GaInS3(11-20) slab (space group R3c, #161), 9.7-Å-thick slab by DFT (PBE) => electron affinity 5.5 eV
CuPt-ordered In0.5Al0.5P(11-20) slab (space group R3m, #160), 8.0-Å-thick slab by r2SCAN+D3(BJ) => electron affinity 4.1 eV